First-principles data

With HSE06 hybrid DFT, we obtain for TaMoVCrC2 (Pm) (2 + 2 superlattice) a formation energy of -0.19 eV/atom.
Calculations on trigonal PtTaSe4 (P-3m1, #164) (1:1 superlattice) with r2SCAN+D3(BJ) yield a volume of 22.3 Å³/atom.
Calculations on CuHg2BSe2S2 (C2) (1 + 1 superlattice) with DFT (PBEsol) yield a formation energy of -0.21 eV/atom.
With MACE-MPA-0 (machine-learned potential), we obtain for AgAuAl2 (Pm) (1 + 1 superlattice) a formation energy of -0.22 eV/atom.
With DFT (PBEsol), we obtain for tetragonal PdTa2 (I4/mcm, #140) a reflectance at 589 nm of 60.56 %, a refractive index at 589 nm of 3.137, a refractive index at 193 nm of 1.710 and an extinction coefficient at 193 nm of 2.118.
Calculations on Rh6CoNi (P4/mmm) (1 + 1 superlattice) with DFT (PBEsol) (remark: doubtful) yield a net magnetic moment of 0.54 μB/atom.
Calculations on orthorhombic MgCd2Se2Te (Imm2, #44) with PET-MAD-S 1.6 (machine-learned potential) yield a volume of 30.2 Å³/atom.
With MACE-MPA-0 (machine-learned potential), we obtain for orthorhombic RuCoFeCr (Pmm2, #25) (2:2 superlattice) a shear modulus (Hill average) of 103.7 GPa, a Young's modulus (Hill average) of 262.8 GPa, a Poisson's ratio (Hill average) of 0.267, a longitudinal speed of sound in a polycrystal of 5.891 km/s, a transverse speed of sound in a polycrystal of 3.322 km/s and an elastic Debye temperature of 482.9 K.
Calculations on triclinic GaAlNi4Si2Ge4 (P1, #1) (1:1 superlattice) with HSE06 hybrid DFT (remark: doubtful: it includes the strain energy of another functional's geometry) yield a formation energy of -0.31 eV/atom.
Calculations on Ba2Ca2Mg3Cd (Fmmm) (1 + 1 superlattice) with mBEEF yield a density of states within about 0.4 eV of the Fermi level of 0.823 states/eV per atom.
Calculations on tetragonal Pt2TiSc3 (P4/mmm, #123) with HSE06 hybrid DFT yield a density of states within about 0.4 eV of the Fermi level of 0.663 states/eV per atom.
Calculations on rhombohedral Mn2PdCo (R-3m, #166) with vdW-DF-cx yield a density of states within about 0.4 eV of the Fermi level of 1.251 states/eV per atom, a spin polarisation near the Fermi level of 17.13 % and a largest spin moment on one atom of 2.980 μB.
Calculations on Ag2AlGaS4 (P3m1) (1 + 1 superlattice) with HSE06 hybrid DFT yield a volume of 18.7 Å³/atom.
Calculations on orthorhombic PtNiNb (Pmmn, #59) (2:2 superlattice) with DFT (PBEsol) yield a formation energy of -0.50 eV/atom.
With OFR2, we obtain for tetragonal Sn4Au4LaSr (P4mm, #99) (1:1 superlattice) a density of states within about 0.4 eV of the Fermi level of 0.397 states/eV per atom.
Calculations on orthorhombic W3Mo3Ta2 (Pmmn, #59) (2:2 superlattice) with DFT (PBEsol) yield a formation energy of -0.11 eV/atom.
Calculations on hexagonal AlMo2N (P-6m2, #187) with PET-MAD-S 1.6 (machine-learned potential) yield an elastic constant C44 of 137.5 GPa, a highest zone-centre vibration of the computed cell of 568.7 cm⁻¹, a Poisson's ratio (Hill average) of 0.217, a longitudinal speed of sound in a polycrystal of 7.046 km/s, a transverse speed of sound in a polycrystal of 4.236 km/s and an elastic Debye temperature of 599.6 K.
Calculations on orthorhombic zirconium orthogermanate (ZrGeO4) (Cmmm, #65) with MACE-MPA-0 (machine-learned potential) yield an elastic Debye temperature of 617.0 K.
With PET-OMat-S (machine-learned potential), we obtain for triclinic GaNi2SiGe2 (P1, #1) a shear modulus (Hill average) of 63.67 GPa, a Young's modulus (Hill average) of 163.2 GPa, a highest zone-centre vibration of the computed cell of 323.7 cm⁻¹, a Poisson's ratio (Hill average) of 0.281, a longitudinal speed of sound in a polycrystal of 5.502 km/s and a transverse speed of sound in a polycrystal of 3.034 km/s.
With SevenNet-l3i5 (machine-learned potential), we obtain for trigonal SnInSrH (P3m1, #156) a bulk modulus of 32 GPa.
Calculations on a nanosheet of ZnPbSeTe (double layer, 180° relative rotation, Se facing a hollow of the other layer) with rVV10 (remark: doubtful) yield an electron affinity of 4.60 eV.
With r2SCAN meta-GGA, we obtain for tetragonal GaAlPtNiZr8 (P4, #75) (2:2 superlattice) a volume of 20.0 Å³/atom.
With DFT (PBEsol), we obtain for MnAlB (C2/m) a density of states within about 0.4 eV of the Fermi level of 0.334 states/eV per atom.
With HSE06 hybrid DFT, we obtain for trigonal Ag2KFrTe2 (P-3m1, #164) a calculated band gap of 1.25 eV.
Calculations on tetragonal Zn2SeS (P-4m2, #115) (2:2 superlattice) with Stillinger-Weber (force field) yield a volume of 21.3 Å³/atom.
Calculations on YTaN2 (P63/mmc) with r2SCAN meta-GGA yield a density of states within about 0.4 eV of the Fermi level of 0.037 states/eV per atom.
With DFT (PBEsol), we obtain for tetragonal Ag2Cs3I (P4/mmm, #123) a formation energy of -0.43 eV/atom.
With HSE06 hybrid DFT, we obtain for orthorhombic SnGeS4 (P222_1, #17) (2:2 superlattice) a mean electron effective mass of 0.46 m_e.
Calculations on MgPt2In (P4/mmm) with WC yield a calculated band gap of 0.00 eV.
Calculations on trigonal VHfSe2S2 (P3m1, #156) (4:4 superlattice) with rVV10 yield a density of states within about 0.4 eV of the Fermi level of 0.477 states/eV per atom, a spin polarisation near the Fermi level of 71.81 % and a largest spin moment on one atom of 1.134 μB.
In the lab, InCl (P213) shows a formation enthalpy of -186 kJ/mol, or -0.9639 eV/atom (298 K). With DFT (PBEsol), we obtain for cubic indium monochloride (InCl) (Fm-3m, #225) a formation energy of -0.76 eV/atom.
Calculations on tetragonal Al3PtCo2 (P4/mmm, #123) with DFT (PBEsol) yield a density of states within about 0.4 eV of the Fermi level of 0.405 states/eV per atom, a shear modulus (Hill average) of 103.7 GPa, a Young's modulus (Hill average) of 264.8 GPa, an elastic constant C11 of 363.8 GPa, an elastic constant C12 of 82.76 GPa and an elastic constant C13 of 157.8 GPa.